Relaxed structures from a DFT study of interstitial C near the interface of amorphous HfO2 on amorphous InGaZn4O7

They can include metastable forms and reference structures, such as a clean host or a free molecule. Learned potentials proposed many of the starting structures, and made any amorphous part.

A periodic cell (CGa11Hf40In11O157Zn44, charge +4), relaxed in r2SCAN:
264
Lattice="11 0 0 0 11 0 0 0 26.5684" pbc="T T T"
O 4.396 8.502 0.152
O 10.933 7.082 0.549
O 2.912 6.388 0.634
O 9.753 9.475 0.786
In 1.564 2.443 0.991
O 6.737 8.93 0.993
Zn 0.271 10.696 1.002
Zn 7.347 7.082 1.157
O 6.195 5.516 1.308
Zn 5.911 1.746 1.52
O 1.248 4.421 1.5
Zn 2.889 8.31 1.525
O 5.155 10.948 1.527
In 8.026 10.432 1.618
O 1.875 9.883 1.652
O 10.908 1.501 1.965
Zn 4.452 5.954 2
O 7.854 1.401 2.232
Zn 10.203 7.9 2.21
Zn 3.346 10.979 2.264
O 2.68 1.786 2.592
O 5.378 3.248 2.557
Ga 9.346 2.323 2.741
O 8.923 4.083 2.659
Zn 6.949 4.32 2.704
Zn 5.559 9.091 2.652
O 8.455 7.235 2.774
O 4.252 7.731 2.885
Zn 1.477 5.138 3.25
O 3.459 5.374 3.613
O 0.138 6.496 3.636
O 7.095 9.947 3.608
Zn 1.001 1.8 3.777
In 3.773 3.201 3.816
O 10.281 9.148 3.9
In 9.07 5.685 4.114
O 4.084 10.475 4.056
Zn 5.848 0.23 4.431
O 10.008 1.84 4.476
O 1.737 3.5 4.457
Zn 8.261 8.706 4.535
O 7.12 4.852 4.61
O 2.218 8.322 4.58
Ga 3.615 6.984 4.651
Zn 10.193 10.905 4.73
Ga 0.432 7.934 4.77
O 5.087 2.034 5.045
O 1.312 0.257 5.122
Ga 2.777 9.986 5.195
Zn 6.434 3.335 5.495
O 8.307 7.166 5.674
O 5.085 7.357 5.696
Zn 1.079 4.667 5.934
O 10.086 4.937 5.852
Zn 9.607 3.042 6.094
Zn 6.557 6.119 6.079
O 8.935 10.346 6.103
O 2.43 6.075 6.24
O 6.055 10.825 6.411
O 0.124 7.913 6.579
Ga 1.215 1.326 6.668
O 7.823 2.387 6.726
Zn 5.41 8.96 6.715
Zn 4.718 1.282 6.789
Ga 7.745 0.473 6.944
O 0.486 2.971 6.935
O 5.39 4.479 6.874
O 3.328 9.456 6.909
In 9.503 6.545 7.32
O 2.892 1.113 7.409
Zn 10.246 9.538 7.388
Zn 3.747 5.275 7.466
Zn 2.02 7.654 7.546
O 0.12 0.283 7.729
O 7.675 5.488 7.968
O 6.401 8.328 8.323
In 6.63 3.629 8.411
O 5.266 2.01 8.522
Ga 2.687 10.447 8.469
Zn 0.656 3.88 8.723
O 10.741 5.589 8.74
O 7.753 0.255 8.759
O 3.525 6.89 8.819
O 9.445 8.379 8.789
O 2.625 4.146 8.869
O 1.491 9.071 8.857
Zn 3.341 2.357 9.191
Zn 4.66 8.367 9.369
Ga 0.252 0.926 9.46
Zn 5.807 0.515 9.596
In 6.743 6.461 9.552
O 4.233 10.254 9.589
O 2.061 0.772 9.833
O 10.685 2.6 9.824
In 7.757 9.336 9.806
O 5.365 4.905 10.05
In 10.983 8.956 10.328
Zn 8.312 1.335 10.434
O 7.379 3.094 10.411
In 3.302 5.511 10.413
Ga 10.285 5.945 10.456
O 10.139 10.897 10.452
O 6.064 8.012 10.81
O 8.427 6.153 10.862
O 4.043 2.135 11.051
O 6.936 10.971 11.105
O 0.526 7.117 11.156
Zn 5.57 3.34 11.333
In 3.363 0.01 11.48
Zn 8.415 4.282 11.571
O 8.974 8.898 11.556
O 10.401 4.572 11.713
Zn 10.745 2.648 11.774
O 1.606 9.807 11.924
O 2.275 4.603 12.061
O 3.694 6.898 12.111
Zn 2.049 7.964 12.228
O 9.086 1.59 12.333
Zn 9.419 10.629 12.321
Zn 2.688 2.681 12.396
Zn 8.27 7.399 12.503
Ga 5.163 7.985 12.461
O 4.729 9.776 12.604
O 0.972 1.852 13.019
Zn 0.596 5.474 13.011
Zn 6.43 10.784 12.953
O 5.113 4.012 13.172
O 3.639 0.987 13.435
O 6.508 7.116 13.394
O 8.141 4.134 13.513
Zn 3.495 5.183 13.514
Zn 1.069 10.899 13.58
O 6.498 1.633 13.764
Ga 8.227 2.285 13.838
Zn 6.45 5.172 13.868
O 9.508 6.716 13.874
O 1.351 7.146 13.871
O 10.214 10.033 14.047
Zn 10.718 8.152 14.295
O 7.226 9.65 14.362
O 2.88 3.237 14.51
Zn 4.022 10.29 14.525
Hf 4.753 2.288 14.611
O 10.887 4.287 14.564
O 4.491 8.271 14.76
O 2.134 9.709 14.799
Hf 1.045 2.712 15.018
O 9.286 1.6 15.225
Hf 9.218 5.241 15.188
O 3.166 5.777 15.329
Hf 2.635 7.713 15.449
O 7.235 6.022 15.523
Hf 6.479 7.964 15.499
Hf 8.782 10.338 15.526
O 0.962 0.863 15.657
O 4.607 0.726 15.995
O 5.073 3.76 16.059
O 7.96 3.796 16.108
O 8.542 8.381 16.185
O 0.561 8.251 16.253
O 7.339 0.53 16.366
Hf 1.297 10.231 16.685
O 1.627 3.441 16.857
Hf 3.338 4.602 16.964
O 9.826 5.92 17.02
O 5.382 6.767 16.974
Hf 8.434 2.152 17.093
O 2.988 8.936 17.064
O 5.893 9.215 17.071
O 10.093 10.264 17.205
Hf 6.538 4.989 17.253
Hf 5.716 0.169 17.542
Hf 10.047 7.831 17.534
O 9.996 2.986 17.987
O 2.869 6.355 17.986
O 2.142 0.837 18.237
Hf 4.413 8.059 18.225
O 4.907 4.587 18.385
O 7.45 3.417 18.507
O 7.692 6.083 18.64
O 7.771 0.757 18.73
Hf 0.829 2.856 18.76
O 1.201 9.843 18.791
O 8.852 8.665 18.968
O 4.605 10.074 18.962
C 1.391 0.165 19.127
O 5.26 1.676 19.14
O 2.564 3.931 19.104
O 0.176 0.803 19.188
Hf 9.159 4.745 19.169
O 0.2 4.802 19.332
O 0.485 7.447 19.349
Hf 9.35 10.615 19.52
Hf 1.876 5.907 19.772
O 5.684 7.517 19.789
Hf 4.407 3.533 19.976
Hf 7.278 2.098 20.333
Hf 7.678 7.635 20.25
O 3.007 7.777 20.29
O 2.08 0.015 20.441
Hf 4.397 0.202 20.538
O 8.806 3.557 20.679
Hf 1.23 8.872 20.674
O 0.482 2.652 20.841
O 9.011 6.245 20.842
O 8.967 1.039 20.906
O 3.628 5.24 21.05
O 10.666 10.089 20.975
O 3.578 2.039 21.127
O 6.053 3.633 21.083
O 8.177 9.532 21.187
O 6.215 0.569 21.305
Hf 4.675 7.427 21.6
O 4.651 9.576 21.791
Hf 1.758 1.593 21.887
O 1.341 5.921 22.089
O 10.894 7.91 22.135
Hf 9.691 2.436 22.198
O 6.654 7.976 22.159
O 5.657 5.882 22.626
Hf 6.53 10.05 22.649
O 7.657 2.444 22.682
Hf 9.927 6.087 22.66
O 1.868 9.37 22.706
Hf 9.787 9.7 22.759
O 0.102 1.048 22.989
Hf 3.02 4.856 23.011
O 1.831 3.268 23.146
Hf 6.45 4.104 23.056
O 10.303 4.16 23.072
O 3.507 7.093 23.273
O 8.109 5.455 23.502
Hf 1.456 7.536 23.512
O 2.66 0.895 23.607
O 8.862 8.025 23.64
O 8.26 10.8 23.556
O 4.564 3.525 23.66
O 5.749 0.649 24.133
Hf 6.97 7.102 24.125
O 6.017 8.92 24.471
O 10.891 9.46 24.515
O 9.526 2.118 24.557
O 10.882 6.604 24.577
Hf 7.617 1.409 24.71
Hf 0.61 2.416 24.664
Hf 1.911 10.364 24.696
O 2.328 5.646 24.795
Hf 4.104 1.851 24.882
Zn 9.131 4.133 24.89
O 7.233 3.515 25.03
O 5.547 6.033 25.231
O 2.232 8.412 25.204
Hf 3.844 7.078 25.5
O 2.422 2.789 25.726
Hf 9.837 8.078 25.679
O 3.659 10.937 25.696
O 10.911 3.983 25.783
O 0.828 0.717 25.867
O 8.121 7.098 25.895
Hf 5.515 10.09 26.172
O 7.325 0.247 26.292
Zn 5.961 4.336 26.333
O 5.241 2.483 26.365
Hf 1.044 5.571 26.447

A periodic cell (CGa11Hf40In11O157Zn44), relaxed in r2SCAN:
264
Lattice="11 0 0 0 11 0 0 0 26.5684" pbc="T T T"
O 4.408 8.511 0.059
O 2.946 6.323 0.602
O 10.938 7.069 0.589
In 1.434 2.558 0.776
O 9.704 9.474 0.902
O 6.729 8.943 0.976
O 1.892 9.93 1.067
Zn 0.099 10.802 1.101
Zn 7.323 7.09 1.165
O 6.161 5.527 1.296
O 1.196 4.474 1.394
Zn 2.881 8.306 1.403
Zn 5.846 1.753 1.459
O 5.147 10.936 1.505
In 7.964 10.475 1.648
O 10.814 1.572 1.981
Zn 4.417 5.945 1.995
Zn 3.285 0.037 2.061
Zn 10.144 7.886 2.228
O 7.751 1.431 2.297
O 2.585 1.833 2.371
O 5.336 3.255 2.518
O 8.868 4.117 2.648
Zn 5.492 9.12 2.608
Zn 6.894 4.332 2.705
Ga 9.253 2.351 2.776
O 8.393 7.247 2.796
O 4.17 7.763 2.812
Zn 1.417 5.156 3.161
O 3.401 5.386 3.579
O 0.089 6.507 3.626
O 7.012 9.948 3.608
Zn 0.945 1.825 3.677
In 3.694 3.184 3.723
O 10.257 9.174 3.892
O 3.952 10.554 3.92
In 9.011 5.697 4.124
Zn 5.747 0.261 4.373
O 1.664 3.513 4.364
O 9.934 1.869 4.494
O 2.166 8.356 4.507
Zn 8.202 8.734 4.545
O 7.056 4.873 4.602
Ga 3.548 6.991 4.626
Zn 10.144 10.937 4.724
Ga 0.391 7.946 4.762
O 5.005 2.064 5.005
O 1.262 0.298 5.055
Ga 2.73 10.02 5.138
Zn 6.357 3.359 5.499
O 5.053 7.397 5.61
O 8.263 7.186 5.675
O 10.053 4.959 5.843
Zn 1.05 4.684 5.872
Zn 9.564 3.065 6.101
Zn 6.505 6.147 6.079
O 8.877 10.34 6.077
O 2.406 6.1 6.199
O 5.991 10.85 6.362
Ga 1.182 1.352 6.617
O 0.104 7.932 6.573
O 7.77 2.405 6.71
Zn 5.366 8.973 6.684
Zn 4.675 1.325 6.766
O 3.285 9.47 6.85
Ga 7.687 0.49 6.902
O 0.475 3.007 6.904
O 5.36 4.524 6.886
In 9.477 6.561 7.316
O 2.85 1.115 7.37
Zn 10.212 9.568 7.361
Zn 3.696 5.285 7.473
Zn 1.993 7.676 7.537
O 0.075 0.325 7.692
O 7.674 5.497 7.963
O 6.364 8.33 8.284
In 6.618 3.638 8.411
Ga 2.685 10.469 8.441
O 5.225 2.029 8.508
O 7.722 0.27 8.726
Zn 0.655 3.894 8.694
O 10.734 5.598 8.727
O 3.472 6.905 8.824
O 9.419 8.407 8.762
O 1.466 9.116 8.832
O 2.615 4.162 8.881
Zn 3.333 2.38 9.207
Zn 4.647 8.364 9.343
Ga 0.261 0.947 9.429
Zn 5.802 0.527 9.559
In 6.745 6.456 9.554
O 4.229 10.263 9.562
O 2.071 0.803 9.819
O 10.701 2.619 9.829
In 7.722 9.346 9.78
O 5.351 4.924 10.077
In 10.944 8.963 10.289
Zn 8.3 1.391 10.402
O 7.374 3.136 10.438
In 3.299 5.519 10.446
O 10.141 10.922 10.424
Ga 10.299 5.925 10.452
O 6.075 8.038 10.788
O 8.444 6.157 10.872
O 6.944 0.022 11.093
O 4.061 2.165 11.074
O 0.526 7.138 11.112
Zn 5.581 3.402 11.398
In 3.402 0.04 11.482
O 8.961 8.905 11.539
Zn 8.42 4.3 11.625
O 10.42 4.574 11.736
Zn 10.776 2.645 11.78
O 1.658 9.822 11.897
O 2.282 4.647 12.13
O 3.735 6.911 12.146
Zn 2.089 7.96 12.111
Zn 9.36 10.673 12.25
O 9.089 1.65 12.327
Zn 2.75 2.72 12.425
Ga 5.199 8.009 12.44
Zn 8.313 7.379 12.508
O 4.735 9.786 12.594
Zn 6.37 10.892 12.926
Zn 0.586 5.503 13.043
O 1.01 1.826 13.054
O 5.16 4.083 13.252
O 6.53 7.142 13.413
O 3.781 1.015 13.487
Zn 1.084 10.861 13.505
O 8.19 4.199 13.578
Zn 3.489 5.194 13.656
O 6.548 1.701 13.82
O 1.364 7.225 13.774
Ga 8.277 2.364 13.871
O 9.513 6.707 13.922
O 10.237 10.104 13.941
Zn 6.505 5.195 14.006
Zn 10.684 8.196 14.218
O 7.174 9.731 14.311
O 2.948 3.261 14.424
O 10.941 4.339 14.624
Zn 4.09 10.377 14.609
Hf 4.817 2.337 14.718
O 4.498 8.362 14.819
O 2.148 9.944 14.9
Hf 1.115 2.753 14.978
O 9.364 1.648 15.197
Hf 9.278 5.273 15.356
Hf 2.584 7.84 15.351
Hf 8.754 10.507 15.375
O 3.088 5.907 15.495
Hf 6.532 7.998 15.454
O 7.285 6.06 15.645
O 1.034 1.109 16.026
O 4.736 0.775 16.096
O 0.554 8.303 16.058
O 8.493 8.538 16.073
O 5.083 3.843 16.151
O 8.047 3.823 16.197
O 7.449 0.635 16.439
O 1.806 3.641 16.753
Hf 1.218 10.25 16.795
O 10.097 10.314 16.94
O 5.303 6.553 17.047
O 5.956 9.147 17.037
O 9.836 6.213 17.066
Hf 8.619 2.162 17.247
Hf 3.51 4.822 17.214
O 2.888 8.819 17.155
Hf 6.631 4.838 17.438
Hf 9.989 8.155 17.401
Hf 5.871 0.145 17.664
O 10.172 3.848 17.737
Hf 4.499 7.999 18.166
Hf 0.802 2.884 18.341
O 1.646 0.696 18.434
O 10.139 1.525 18.381
O 7.313 3.081 18.473
O 3.036 6.367 18.534
O 5.002 4.411 18.635
O 0.489 9.136 18.583
O 7.781 5.979 18.789
O 7.693 0.52 18.891
O 4.696 9.944 18.911
O 2.583 3.818 19.046
O 8.843 8.73 18.992
O 5.088 1.488 19.167
Hf 9.648 5.22 19.23
C 0.748 0.581 19.361
Hf 9.607 10.724 19.491
O 0.289 6.635 19.566
O 5.647 7.53 19.848
Hf 4.294 3.167 20.093
O 0.338 4.076 20.091
Hf 1.945 5.541 20.179
O 0.915 1.58 20.262
Hf 7.714 7.691 20.313
Hf 7.392 2.048 20.417
Hf 1.078 8.614 20.408
O 8.883 3.69 20.451
O 2.45 10.16 20.617
Hf 4.422 10.943 20.576
O 9.201 1.16 20.875
O 9.046 6.392 21.033
O 2.688 7.42 20.996
O 5.982 3.429 21.101
O 10.927 10.141 21.128
O 6.288 0.465 21.312
O 3.421 1.556 21.299
O 8.383 9.516 21.333
O 3.445 4.679 21.367
Hf 10.343 2.748 21.5
Hf 4.746 7.374 21.725
O 4.782 9.449 21.906
Hf 1.71 0.481 22.06
O 0.058 7.903 22.164
O 6.77 7.95 22.192
O 1.231 5.654 22.334
O 1.379 2.84 22.609
O 5.77 5.843 22.565
O 7.697 2.43 22.685
Hf 6.678 10.011 22.662
Hf 10.022 6.085 22.802
O 10.84 0.93 22.926
Hf 9.926 9.774 22.878
Hf 6.455 4.014 23.045
O 10.173 4.003 23.037
Hf 2.649 4.248 23.218
O 1.758 9.613 23.155
Hf 1.708 7.526 23.42
O 3.759 7.444 23.478
O 4.541 3.377 23.576
O 8.185 5.399 23.617
O 8.319 10.754 23.641
O 9.002 7.975 23.7
O 2.338 0.87 23.943
O 5.74 0.596 24.175
Hf 7.083 7.062 24.151
Hf 0.464 2.232 24.494
O 6.218 8.914 24.51
Hf 7.707 1.418 24.638
O 0.012 6.663 24.589
O 2.435 5.672 24.676
Hf 4.1 1.767 24.839
O 10.76 9.673 24.82
Zn 9.123 4.013 24.881
O 7.134 3.443 25.033
O 9.531 2.014 25.073
O 2.365 3.039 25.196
O 5.637 5.978 25.21
Hf 1.883 10.236 25.231
O 2.073 8.196 25.34
Hf 3.945 7.005 25.491
O 0.005 4.035 25.619
Hf 9.882 8.086 25.729
O 3.737 10.933 25.768
O 8.156 7.106 25.947
O 0.867 0.907 26.087
Hf 5.607 10.091 26.105
O 7.283 0.34 26.323
Zn 5.905 4.3 26.343
Hf 1.077 5.652 26.313
O 4.968 2.559 26.405

A periodic cell (CGa11Hf40In11O157Zn44, charge +3, net moment 1 μB), relaxed in r2SCAN:
264
Lattice="11 0 0 0 11 0 0 0 26.5684" pbc="T T T"
O 4.416 8.498 0.1
O 10.923 7.06 0.535
O 2.938 6.344 0.618
O 9.75 9.466 0.818
In 1.549 2.434 0.99
O 6.736 8.942 0.998
Zn 0.251 10.685 1.076
Zn 7.353 7.094 1.154
O 6.211 5.524 1.298
Zn 5.903 1.768 1.521
O 1.214 4.412 1.49
Zn 2.921 8.29 1.503
O 1.923 9.882 1.542
O 5.17 10.967 1.511
In 8.026 10.443 1.629
O 10.895 1.492 1.991
Zn 4.457 5.908 2
O 7.834 1.41 2.24
Zn 10.194 7.867 2.208
Zn 3.359 10.977 2.248
O 5.347 3.28 2.53
O 2.674 1.772 2.586
O 8.919 4.078 2.652
Zn 6.944 4.317 2.702
Zn 5.566 9.073 2.676
Ga 9.332 2.318 2.764
O 8.444 7.222 2.775
O 4.262 7.706 2.857
Zn 1.46 5.119 3.246
O 3.443 5.358 3.6
O 0.126 6.481 3.623
O 7.1 9.937 3.608
Zn 0.994 1.786 3.784
In 3.765 3.188 3.822
O 10.293 9.133 3.885
O 4.094 10.441 4.029
In 9.063 5.67 4.118
Zn 5.853 0.221 4.426
O 1.722 3.487 4.449
O 9.993 1.821 4.489
O 2.22 8.301 4.547
O 7.115 4.831 4.606
Ga 3.612 6.958 4.641
Zn 8.268 8.697 4.55
Zn 10.195 10.885 4.725
Ga 0.434 7.914 4.759
O 5.09 2.013 5.029
O 1.314 0.229 5.111
Ga 2.785 9.96 5.178
Zn 6.441 3.311 5.5
O 8.308 7.143 5.674
O 5.096 7.335 5.664
O 10.088 4.912 5.848
Zn 1.078 4.643 5.939
Zn 9.606 3.02 6.107
Zn 6.557 6.093 6.085
O 8.933 10.299 6.086
O 2.438 6.05 6.228
O 6.054 10.8 6.405
O 0.129 7.878 6.567
Ga 1.212 1.292 6.666
O 7.824 2.352 6.729
Zn 5.418 8.928 6.7
Zn 4.721 1.267 6.781
Ga 7.752 0.437 6.931
O 0.489 2.942 6.938
O 5.395 4.446 6.878
O 3.339 9.413 6.885
In 9.509 6.508 7.319
O 2.893 1.068 7.393
Zn 10.254 9.504 7.371
Zn 3.744 5.23 7.459
Zn 2.027 7.614 7.534
O 0.098 0.263 7.725
O 7.688 5.444 7.958
O 6.407 8.277 8.304
In 6.649 3.577 8.407
Ga 2.705 10.404 8.447
O 5.262 1.971 8.528
O 7.769 0.207 8.749
Zn 0.658 3.828 8.731
O 10.735 5.531 8.744
O 3.52 6.839 8.822
O 9.451 8.348 8.777
O 1.491 9.043 8.823
O 2.629 4.095 8.861
Zn 3.345 2.313 9.195
Zn 4.671 8.309 9.342
Ga 0.265 0.881 9.46
In 6.752 6.401 9.546
Zn 5.839 0.459 9.558
O 4.257 10.204 9.56
O 2.077 0.727 9.821
In 7.758 9.282 9.795
O 10.708 2.551 9.866
O 5.377 4.849 10.068
In 10.983 8.91 10.294
Zn 8.337 1.29 10.433
O 7.391 3.034 10.425
In 3.313 5.44 10.408
Ga 10.3 5.875 10.467
O 10.156 10.862 10.476
O 6.082 7.968 10.797
O 8.439 6.091 10.869
O 4.027 2.096 11.073
O 0.529 7.076 11.123
O 6.955 10.937 11.102
Zn 5.574 3.279 11.335
In 3.41 10.968 11.446
Zn 8.427 4.218 11.575
O 8.984 8.843 11.56
O 10.416 4.507 11.74
Zn 10.752 2.572 11.817
O 1.651 9.732 11.843
O 2.28 4.525 12.077
O 3.724 6.827 12.119
Zn 2.067 7.878 12.15
Zn 9.375 10.572 12.323
O 9.089 1.533 12.383
Ga 5.176 7.949 12.436
Zn 2.676 2.604 12.451
Zn 8.271 7.336 12.486
O 4.745 9.738 12.587
Zn 6.419 10.791 12.945
Zn 0.624 5.36 13.042
O 0.949 1.751 13.117
O 5.122 3.96 13.196
O 3.684 0.943 13.449
O 6.509 7.084 13.398
Zn 1.063 10.793 13.422
O 8.165 4.098 13.523
Zn 3.512 5.125 13.499
O 6.524 1.606 13.824
Zn 6.47 5.132 13.848
O 1.371 7.072 13.803
Ga 8.258 2.254 13.895
O 9.485 6.653 13.888
O 10.25 9.984 14.063
Zn 10.722 8.068 14.227
O 7.231 9.63 14.33
O 2.847 3.156 14.539
Zn 4.007 10.262 14.514
Hf 4.755 2.273 14.641
O 10.894 4.237 14.627
O 4.481 8.264 14.744
O 2.089 9.657 14.694
Hf 1.029 2.627 15.113
Hf 9.21 5.196 15.212
O 9.39 1.601 15.277
O 3.166 5.727 15.317
Hf 2.643 7.64 15.369
O 7.221 5.976 15.524
Hf 6.482 7.927 15.482
Hf 8.763 10.27 15.506
O 4.633 0.737 16.034
O 1.115 0.867 15.993
O 7.889 3.719 16.06
O 5.029 3.765 16.088
O 0.547 8.04 16.154
O 8.476 8.345 16.167
O 7.406 0.507 16.376
Hf 1.21 10.012 16.549
O 1.61 3.513 16.905
O 5.367 6.77 16.948
Hf 3.313 4.645 17.017
O 2.926 8.902 17.006
O 5.87 9.23 17.036
Hf 8.475 2.171 17.116
O 9.721 5.916 17.07
O 10.157 10.027 17.119
Hf 6.492 4.948 17.234
Hf 5.751 0.192 17.562
Hf 10.04 7.841 17.554
O 9.957 3.234 17.934
O 2.884 6.433 18.001
Hf 4.428 8.107 18.17
O 4.878 4.599 18.408
O 7.419 3.438 18.486
O 7.741 0.795 18.727
O 7.569 6.098 18.677
O 1.39 10.27 18.675
C 1.151 0.54 18.767
O 10.933 0.955 18.797
O 2.086 1.388 18.786
Hf 0.74 3.128 18.844
O 8.741 8.691 18.912
O 4.595 10.12 18.935
O 5.243 1.732 19.166
O 2.51 4.121 19.166
Hf 9.078 4.833 19.166
O 0.524 7.72 19.229
O 0.132 5.01 19.457
Hf 9.215 10.603 19.608
Hf 1.872 6.072 19.804
O 5.619 7.568 19.778
Hf 4.356 3.586 20.026
Hf 7.623 7.66 20.227
Hf 7.232 2.163 20.349
O 2.963 7.841 20.373
Hf 4.389 0.234 20.553
O 8.786 3.589 20.645
Hf 1.328 9.096 20.698
O 0.432 2.554 20.809
O 8.995 6.327 20.814
O 8.919 1.091 20.907
O 10.74 10.287 20.895
O 2.42 10.828 20.897
O 6.022 3.703 21.093
O 3.628 5.32 21.089
O 3.574 2.111 21.206
O 8.242 9.576 21.175
O 6.235 0.611 21.321
Hf 4.687 7.469 21.63
O 4.724 9.585 21.811
Hf 1.757 1.477 21.856
O 1.309 5.97 22.082
O 6.7 8.03 22.13
O 10.951 8.044 22.089
Hf 9.69 2.491 22.19
O 5.723 5.958 22.612
Hf 9.936 6.195 22.622
O 7.645 2.52 22.671
Hf 6.571 10.097 22.651
Hf 9.9 9.844 22.791
O 1.827 9.44 22.871
O 0.032 0.993 22.959
O 10.262 4.26 22.952
Hf 2.926 4.826 22.996
O 1.744 3.269 23.09
Hf 6.442 4.169 23.08
O 3.519 7.135 23.296
O 8.138 5.519 23.504
Hf 1.477 7.562 23.514
O 8.305 10.869 23.537
O 8.906 8.109 23.626
O 2.482 0.999 23.744
O 4.54 3.582 23.662
O 5.773 0.713 24.104
Hf 7.012 7.16 24.108
O 9.551 2.185 24.493
O 10.888 6.651 24.541
O 6.081 8.985 24.455
Hf 0.66 2.347 24.647
O 10.86 9.553 24.597
Hf 7.629 1.458 24.702
Zn 9.187 4.19 24.82
O 2.324 5.639 24.771
Hf 1.921 10.346 24.82
Hf 4.113 1.887 24.881
O 7.267 3.559 25.022
O 5.587 6.052 25.199
O 2.19 8.364 25.268
Hf 3.857 7.047 25.489
O 2.448 2.82 25.743
O 10.962 3.986 25.707
Hf 9.848 8.104 25.68
O 3.711 10.953 25.672
O 8.125 7.145 25.888
O 0.828 0.739 25.952
Hf 5.552 10.096 26.178
O 7.361 0.265 26.271
O 5.274 2.504 26.342
Zn 6.001 4.36 26.327
Hf 1.052 5.559 26.437
